First-principles data

oxygen vacancy near the HfO2/GaAs(110) interface, 5.4 Å into the amorphous HfO2 from interface 1, the upper (110) face of GaAs against HfO2, at a site bonded to 3 hafnium atoms | HISS (remark: one site in one model; not converged with the cell's size; a lower structure may be missing; the same calculation in HSE06 missed its lab check) | energy of the +2/0 transition level relative to the valence-band edge of GaAs: 1.25 eV